Computed values

## Rb5SbO4Cl2 (Amm2)
r²SCAN+rVV10 results
n(Rb 4p) per atom summed over filled states: 6.0
rubidium 4p band centre (filled states only, valence band top at zero): -9.10 eV
n(Sb 5s) per atom summed over filled states: 0.7
antimony 5s band centre (filled states only, valence band top at zero): -6.04 eV
n(Sb 5p) per atom summed over filled states: 1.2
antimony 5p band centre (filled states only, valence band top at zero): -2.69 eV

## YZr₂NiCu₂Al₃ (Amm2)
DFT (r2SCAN) results
n(Cu 3d) per atom summed over filled states: 9.6
occupied Cu 3d band centre relative to EF: -3.45 eV
n(Al 3p) per atom summed over filled states: 2.5
occupied Al 3p band centre relative to EF: -2.74 eV

## Mg₂ZrPt₃ (P3̄m1)
DFT (r2SCAN) results
n(Zr 4d) per atom summed over filled states: 3.1
occupied Zr 4d band centre relative to EF: -3.46 eV
n(Pt 5d) per atom summed over filled states: 9.2
occupied Pt 5d band centre relative to EF: -3.60 eV

## Hf₂AuN (Cmcm)
DFT (r2SCAN) results
n(Hf 5d) per atom summed over filled states: 2.8
occupied Hf 5d band centre relative to EF: -3.14 eV
n(Au 5d) per atom summed over filled states: 9.5
occupied Au 5d band centre relative to EF: -5.16 eV
n(N 2p) per atom summed over filled states: 4.1
occupied N 2p band centre relative to EF: -5.63 eV

## ZrPdCuIn (F4̄3m)
DFT (r2SCAN) results
n(In 5s) per atom summed over filled states: 1.1
occupied In 5s band centre relative to EF: -6.42 eV
n(In 5p) per atom summed over filled states: 2.6
occupied In 5p band centre relative to EF: -2.93 eV

## Fe₃Zn₅ (Cmmm)
DFT (r2SCAN) results
n(Fe 3d) per atom summed over filled states: 6.9
occupied Fe 3d band centre relative to EF: -2.52 eV
n(Zn 3d) per atom summed over filled states: 10
occupied Zn 3d band centre relative to EF: -7.68 eV

## ZrNbSn (I4/mmm)
DFT (r2SCAN) results
n(Sn 5p) per atom summed over filled states: 3.0
occupied Sn 5p band centre relative to EF: -2.76 eV

## ScZr₃Ir₄ (Pmmm)
DFT (r2SCAN) results
n(Sc 3d) per atom summed over filled states: 1.8
occupied Sc 3d band centre relative to EF: -3.05 eV
n(Zr 4d) per atom summed over filled states: 3.0
occupied Zr 4d band centre relative to EF: -3.50 eV
n(Ir 5d) per atom summed over filled states: 8.0
occupied Ir 5d band centre relative to EF: -3.49 eV

## CdMnCr₄Se₈ (F4̄3m)
DFT (r2SCAN) results
n(Cd 4d) per atom summed over filled states: 10
cadmium 4d band centre (filled states only, valence band top at zero): -8.67 eV
n(Mn 3d) per atom summed over filled states: 5.3
manganese 3d band centre (filled states only, valence band top at zero): -3.35 eV
n(Cr 3d) per atom summed over filled states: 4.7
chromium 3d band centre (filled states only, valence band top at zero): -2.30 eV

## SrCdAs₂O₇ (P1̄)
DFT (r2SCAN) results
n(Cd 4d) per atom summed over filled states: 9.9
cadmium 4d band centre (filled states only, valence band top at zero): -5.85 eV
n(As 4s) per atom summed over filled states: 0.5
arsenic 4s band centre (filled states only, valence band top at zero): -8.30 eV
n(As 4p) per atom summed over filled states: 1.2
arsenic 4p band centre (filled states only, valence band top at zero): -4.47 eV

## Zn₂Ga₂Al₃ (C2/m)
DFT (r2SCAN) results
n(Zn 3d) per atom summed over filled states: 9.9
occupied Zn 3d band centre relative to EF: -7.98 eV
n(Ga 4s) per atom summed over filled states: 1.3
occupied Ga 4s band centre relative to EF: -5.84 eV
n(Ga 4p) per atom summed over filled states: 2.3
occupied Ga 4p band centre relative to EF: -4.39 eV

## ThRuH3 (Cmcm)
DFT (r2SCAN) results
n(Th 6d) per atom summed over filled states: 2.5
occupied Th 6d band centre relative to EF: -4.05 eV
n(Th 5f) per atom summed over filled states: 0.6
occupied Th 5f band centre relative to EF: -2.71 eV
n(Ru 4d) per atom summed over filled states: 7.3
occupied Ru 4d band centre relative to EF: -2.62 eV

## Mg₈Ru (I4/mmm)
DFT (r2SCAN) results
n(Ru 4d) per atom summed over filled states: 8.2
occupied Ru 4d band centre relative to EF: -1.54 eV

## NiRh₂S₂ (Ibam)
DFT (r2SCAN) results
n(Ni 3d) per atom summed over filled states: 8.8
occupied Ni 3d band centre relative to EF: -2.33 eV
n(Rh 4d) per atom summed over filled states: 8.2
occupied Rh 4d band centre relative to EF: -2.72 eV
n(S 3p) per atom summed over filled states: 4.3
occupied S 3p band centre relative to EF: -5.91 eV

## Sr6CaHf(BO3)6 (R-3)
DFT (r2SCAN) results
n(Hf 5d) per atom summed over filled states: 1.8
hafnium 5d band centre (filled states only, valence band top at zero): -4.06 eV
n(B 2p) per atom summed over filled states: 1.1
boron 2p band centre (filled states only, valence band top at zero): -4.00 eV
n(O 2p) per atom summed over filled states: 5.1
oxygen 2p band centre (filled states only, valence band top at zero): -2.34 eV

## Mg₁₄GaSb (Amm2)
DFT (r2SCAN) results
n(Sb 5p) per atom summed over filled states: 4.4
occupied Sb 5p band centre relative to EF: -3.50 eV